## two-atom system of uncharged Co and Au in free space, lowest electronic state found, interaction energy divided by the bare nuclear Coulomb repulsion
scalar-relativistic r2SCAN results
remark: not checked against measurements; r2SCAN's free Co atom has a configuration that isn't the lowest in CCSD(T)
φ(r = 1.6 Å): 0.000452
φ(r = 1.8 Å): 9.08e-05
φ(r = 2 Å): -8.83e-05
φ(r = 2.2 Å): -0.000167

## two-atom system of uncharged Ga and Pd in free space, lowest electronic state found, interaction energy divided by the bare nuclear Coulomb repulsion
scalar-relativistic r2SCAN results
remark: not checked against measurements
φ(r = 1.3 Å): 0.00228
φ(r = 1.4 Å): 0.00144
φ(r = 1.5 Å): 0.000858
φ(r = 1.6 Å): 0.000454
φ(r = 1.8 Å): -1.61e-05
φ(r = 2 Å): -0.000230

## two-atom system of uncharged Ar and Fe in free space, lowest electronic state found, interaction energy divided by the bare nuclear Coulomb repulsion
scalar-relativistic r2SCAN results
remark: not checked against measurements
φ(r = 1.1 Å): 0.00733
φ(r = 1.2 Å): 0.00534
φ(r = 1.3 Å): 0.00384
φ(r = 1.4 Å): 0.00275
φ(r = 1.5 Å): 0.00198
φ(r = 1.6 Å): 0.00144

## an isolated pair of neutral Na and Sc atoms, lowest electronic state found, the interaction energy over the bare nuclei's repulsion
scalar-relativistic r2SCAN results
remark: not checked against measurements
φ(r = 0.9 Å): 0.0234
φ(r = 1 Å): 0.0180
φ(r = 1.1 Å): 0.0136
φ(r = 1.2 Å): 0.0101
φ(r = 1.3 Å): 0.00748
φ(r = 1.4 Å): 0.00549

## two-atom system of uncharged La and Ir in free space, lowest electronic state found, interaction energy divided by the bare nuclear Coulomb repulsion
scalar-relativistic r2SCAN results
remark: not checked against measurements
φ(r = 0.4 Å): 0.0573
φ(r = 0.45 Å): 0.0449
φ(r = 0.5 Å): 0.0360
φ(r = 0.6 Å): 0.0238
φ(r = 0.7 Å): 0.0158
φ(r = 0.8 Å): 0.0108

## an isolated pair of neutral H and Na atoms, lowest electronic state found, the interaction energy over the bare nuclei's repulsion
scalar-relativistic r2SCAN results
remark: not checked against measurements
φ(r = 0.6 Å): 0.0799
φ(r = 0.7 Å): 0.0633
φ(r = 0.8 Å): 0.0498
φ(r = 0.9 Å): 0.0375
φ(r = 1 Å): 0.0260
φ(r = 1.1 Å): 0.0157

## two-atom system of uncharged Si and W in free space, lowest electronic state found, interaction energy divided by the bare nuclear Coulomb repulsion
scalar-relativistic r2SCAN results
remark: not checked against measurements
φ(r = 0.6 Å): 0.0323
φ(r = 0.7 Å): 0.0222
φ(r = 0.8 Å): 0.0157

## two-atom system of uncharged Tc and In in free space, lowest electronic state found, interaction energy divided by the bare nuclear Coulomb repulsion
scalar-relativistic r2SCAN results
remark: not checked against measurements
φ(r = 0.35 Å): 0.0962
φ(r = 0.4 Å): 0.0753
φ(r = 0.45 Å): 0.0606
φ(r = 0.5 Å): 0.0499
φ(r = 0.6 Å): 0.0343
φ(r = 0.7 Å): 0.0232

## two-atom system of uncharged S and Te in free space, lowest electronic state found, interaction energy divided by the bare nuclear Coulomb repulsion
scalar-relativistic r2SCAN results
remark: not checked against measurements; the basis may hold a barely bound electron too tightly
φ(r = 0.4 Å): 0.0934

## two-atom system of uncharged V and Cu in free space, lowest electronic state found, interaction energy divided by the bare nuclear Coulomb repulsion
scalar-relativistic r2SCAN results
remark: not checked against measurements; r2SCAN's free V atom has a configuration that isn't the lowest in CCSD(T)
φ(r = 1.4 Å): 0.00141
φ(r = 1.5 Å): 0.000885
φ(r = 1.6 Å): 0.000517
φ(r = 1.8 Å): 1.12e-05
φ(r = 2 Å): -0.000271

## free pair of neutral calcium atoms, lowest electronic state found, interaction energy divided by the bare nuclear Coulomb repulsion
scalar-relativistic r2SCAN results
remark: not checked against measurements
φ(r = 1.1 Å): 0.0123
φ(r = 1.2 Å): 0.00942
φ(r = 1.3 Å): 0.00723
φ(r = 1.4 Å): 0.00555
φ(r = 1.5 Å): 0.00425
φ(r = 1.6 Å): 0.00327

## two-atom system of uncharged Cr and Y in free space, lowest electronic state found, interaction energy divided by the bare nuclear Coulomb repulsion
scalar-relativistic r2SCAN results
remark: not checked against measurements
φ(r = 0.6 Å): 0.0395
φ(r = 0.7 Å): 0.0272
φ(r = 0.8 Å): 0.0181
φ(r = 0.9 Å): 0.0120
φ(r = 1 Å): 0.00820
φ(r = 1.1 Å): 0.00553

## an isolated pair of neutral Cs and Pb atoms, lowest electronic state found, the interaction energy over the bare nuclei's repulsion
scalar-relativistic r2SCAN results
remark: not checked against measurements; lacks spin-orbit coupling, which matters here
φ(r = 2 Å): 0.000310
φ(r = 2.2 Å): 0.000162
φ(r = 2.4 Å): 7.6e-05
φ(r = 2.6 Å): 2.2e-05
φ(r = 2.8 Å): -2.37e-05
φ(r = 3 Å): -5.35e-05

## two-atom system of uncharged S and Ga in free space, lowest electronic state found, interaction energy divided by the bare nuclear Coulomb repulsion
scalar-relativistic r2SCAN results
remark: not checked against measurements
φ(r = 1.1 Å): 0.00696
φ(r = 1.2 Å): 0.00476
φ(r = 1.3 Å): 0.00305
φ(r = 1.4 Å): 0.00175
φ(r = 1.5 Å): 0.000785
φ(r = 1.6 Å): 8.24e-05

## an isolated pair of neutral V and Cd atoms, lowest electronic state found, the interaction energy over the bare nuclei's repulsion
scalar-relativistic r2SCAN results
remark: not checked against measurements
φ(r = 0.6 Å): 0.0386
φ(r = 0.7 Å): 0.0254
φ(r = 0.8 Å): 0.0172
φ(r = 0.9 Å): 0.0121

## two-atom system of uncharged Ge and Ru in free space, lowest electronic state found, interaction energy divided by the bare nuclear Coulomb repulsion
scalar-relativistic r2SCAN results
remark: not checked against measurements
φ(r = 0.3 Å): 0.131
φ(r = 0.35 Å): 0.102
φ(r = 0.4 Å): 0.0810
φ(r = 0.45 Å): 0.0658
φ(r = 0.5 Å): 0.0529
φ(r = 0.6 Å): 0.0333

## two-atom system of uncharged Mg and Tl in free space, lowest electronic state found, interaction energy divided by the bare nuclear Coulomb repulsion
scalar-relativistic r2SCAN results
remark: not checked against measurements; lacks spin-orbit coupling, which matters here
φ(r = 0.9 Å): 0.0128
φ(r = 1 Å): 0.00912
φ(r = 1.1 Å): 0.00648
φ(r = 1.2 Å): 0.00464
φ(r = 1.3 Å): 0.00336
φ(r = 1.4 Å): 0.00247

## two-atom system of uncharged Ca and In in free space, lowest electronic state found, interaction energy divided by the bare nuclear Coulomb repulsion
scalar-relativistic r2SCAN results
remark: not checked against measurements
φ(r = 1.2 Å): 0.00599
φ(r = 1.3 Å): 0.00449
φ(r = 1.4 Å): 0.00336
φ(r = 1.5 Å): 0.00251
φ(r = 1.6 Å): 0.00187
φ(r = 1.8 Å): 0.00103

## free pair of neutral tin atoms, lowest electronic state found, interaction energy divided by the bare nuclear Coulomb repulsion
scalar-relativistic r2SCAN results
remark: not checked against measurements
φ(r = 0.35 Å): 0.0903
φ(r = 0.4 Å): 0.0718
φ(r = 0.45 Å): 0.0587
φ(r = 0.5 Å): 0.0486
φ(r = 0.6 Å): 0.0331
φ(r = 0.7 Å): 0.0224

## an isolated pair of neutral Ca and Os atoms, lowest electronic state found, the interaction energy over the bare nuclei's repulsion
scalar-relativistic r2SCAN results
remark: not checked against measurements; lacks spin-orbit coupling, which matters here
φ(r = 1 Å): 0.00618
φ(r = 1.1 Å): 0.00418
φ(r = 1.2 Å): 0.00279
φ(r = 1.3 Å): 0.00182
φ(r = 1.4 Å): 0.00114
φ(r = 1.5 Å): 0.000675

## two-atom system of uncharged Ne and Mg in free space, lowest electronic state found, interaction energy divided by the bare nuclear Coulomb repulsion
scalar-relativistic r2SCAN results
remark: not checked against measurements
φ(r = 0.35 Å): 0.170
φ(r = 0.4 Å): 0.138
φ(r = 0.45 Å): 0.113
φ(r = 0.5 Å): 0.0940
φ(r = 0.6 Å): 0.0696
φ(r = 0.7 Å): 0.0560

## two-atom system of uncharged Ti and As in free space, lowest electronic state found, interaction energy divided by the bare nuclear Coulomb repulsion
scalar-relativistic r2SCAN results
remark: not checked against measurements; r2SCAN's free Ti atom has a configuration that isn't the lowest in CCSD(T)
φ(r = 0.9 Å): 0.0145
φ(r = 1 Å): 0.0103
φ(r = 1.1 Å): 0.00717
φ(r = 1.2 Å): 0.00498
φ(r = 1.3 Å): 0.00344
φ(r = 1.4 Å): 0.00229

## an isolated pair of neutral F and Xe atoms, lowest electronic state found, the interaction energy over the bare nuclei's repulsion
scalar-relativistic r2SCAN results
remark: not checked against measurements
φ(r = 1.1 Å): 0.00761
φ(r = 1.2 Å): 0.00504
φ(r = 1.3 Å): 0.00333
φ(r = 1.4 Å): 0.00218
φ(r = 1.5 Å): 0.00141
φ(r = 1.6 Å): 0.000879

## two-atom system of uncharged Ca and Te in free space, lowest electronic state found, interaction energy divided by the bare nuclear Coulomb repulsion
scalar-relativistic r2SCAN results
remark: not checked against measurements
φ(r = 2 Å): 0.000224
φ(r = 2.2 Å): -0.000199
φ(r = 2.4 Å): -0.000435

## two-atom system of uncharged Ti and Cu in free space, lowest electronic state found, interaction energy divided by the bare nuclear Coulomb repulsion
scalar-relativistic r2SCAN results
remark: not checked against measurements; r2SCAN's free Ti atom has a configuration that isn't the lowest in CCSD(T)
φ(r = 0.8 Å): 0.0165
φ(r = 0.9 Å): 0.0114
φ(r = 1 Å): 0.00779
φ(r = 1.1 Å): 0.00524
φ(r = 1.2 Å): 0.00347
φ(r = 1.3 Å): 0.00227

## two-atom system of uncharged Ga and Br in free space, lowest electronic state found, interaction energy divided by the bare nuclear Coulomb repulsion
scalar-relativistic r2SCAN results
remark: not checked against measurements
φ(r = 2 Å): -0.000438

## two-atom system of uncharged F and Mn in free space, lowest electronic state found, interaction energy divided by the bare nuclear Coulomb repulsion
scalar-relativistic r2SCAN results
remark: not checked against measurements
φ(r = 0.125 Å): 0.423
φ(r = 0.15 Å): 0.368
φ(r = 0.2 Å): 0.279
φ(r = 0.25 Å): 0.216
φ(r = 0.3 Å): 0.173
φ(r = 0.35 Å): 0.141

## two-atom system of uncharged Ne and Sr in free space, lowest electronic state found, interaction energy divided by the bare nuclear Coulomb repulsion
scalar-relativistic r2SCAN results
remark: not checked against measurements
φ(r = 1.8 Å): 0.00101
φ(r = 2 Å): 0.000509
φ(r = 2.2 Å): 0.000271
φ(r = 2.4 Å): 0.000163
φ(r = 2.6 Å): 0.000112
φ(r = 2.8 Å): 8.39e-05

## two-atom system of uncharged Al and Zn in free space, lowest electronic state found, interaction energy divided by the bare nuclear Coulomb repulsion
scalar-relativistic r2SCAN results
remark: not checked against measurements
φ(r = 1.8 Å): 0.000777
φ(r = 2 Å): 0.000245
φ(r = 2.2 Å): -4.57e-05
φ(r = 2.4 Å): -0.000185

## two-atom system of uncharged Ba and Au in free space, lowest electronic state found, interaction energy divided by the bare nuclear Coulomb repulsion
scalar-relativistic r2SCAN results
remark: not checked against measurements
φ(r = 0.9 Å): 0.00795
φ(r = 1 Å): 0.00552
φ(r = 1.1 Å): 0.00383
φ(r = 1.2 Å): 0.00265
φ(r = 1.3 Å): 0.00185
φ(r = 1.4 Å): 0.00128

## two-atom system of uncharged He and Y in free space, lowest electronic state found, interaction energy divided by the bare nuclear Coulomb repulsion
scalar-relativistic r2SCAN results
remark: not checked against measurements
φ(r = 2.2 Å): 0.000719
φ(r = 2.4 Å): 0.000562
φ(r = 2.6 Å): 0.000454
φ(r = 2.8 Å): 0.000365
φ(r = 3 Å): 0.000287
φ(r = 3.25 Å): 0.000207

## free pair of neutral magnesium atoms, lowest electronic state found, interaction energy divided by the bare nuclear Coulomb repulsion
scalar-relativistic r2SCAN results
remark: not checked against measurements
φ(r = 1.4 Å): 0.00813
φ(r = 1.5 Å): 0.00689
φ(r = 1.6 Å): 0.00586
φ(r = 1.8 Å): 0.00419
φ(r = 2 Å): 0.00294
φ(r = 2.2 Å): 0.00200